First-principles data

Compound & Space group & Theory & Result \\
\hline
tetragonal LaFeZnAl$_{2}$ & P4/mmm & r²SCAN & elastic constant (C11) 207 GPa; elastic constant (C12) 0.2 GPa; elastic constant (C13) 10.7 GPa; elastic constant (C33) 211 GPa; elastic constant (C44) 29.9 GPa; elastic constant (C66) 27.9 GPa \\
cubic TiNiZn$_{2}$ & F-43m & r²SCAN & plasma frequency 2.89 eV; rms Fermi velocity 3.12 ×10⁵ m/s; resistivity times mean free path 19.7 ×10⁻¹⁶ Ω m² \\
tetragonal La$_{2}$Pt$_{4}$Zn$_{3}$Al & P-4m2 & r²SCAN & absorption of a small sphere in water (400 to 700 nm) 21 μm²/μm³; absorption of a small sphere in water (700 to 1350 nm) 5.0 μm²/μm³ \\
Mg4In3Ga2 & C2/m & r²SCAN & elastic constant (C46) -4.9 GPa \\
tetragonal Pd$_{9}$Au$_{2}$Bi & P4/mmm & r²SCAN & field gradient Vzz (Bi) -6.22 ×10²¹ V/m²; field gradient's asymmetry (Bi) 0.00; quadrupole coupling size (Bi) 63.4 MHz; highest NQR line (Bi) 10.6 MHz \\
Gd2SiO4Te & Pbcm & HSE & calculated band gap 2.82 eV \\
monoclinic Sr$_{2}$Mg$_{3}$Pd$_{2}$ & C2/m & r²SCAN & states at the Fermi level 0.52 per eV per atom \\
SrCaMg2 & Fm-3m & r²SCAN & energy of formation -0.06 eV per atom \\